DFT results

When a surface N atom (bonded to 6 Ta; 2.7 Å below the surface's top heavy atom; one of 12 alike) of θ-TaN(0001), with a full layer of NH in the places of the next N is calculated with r2SCAN+rVV10 (remark: an idealized termination), the distance from N to its nearest bonded Ta neighbour is 2.20 Å and the longest N–Ta bond length is 2.24 Å.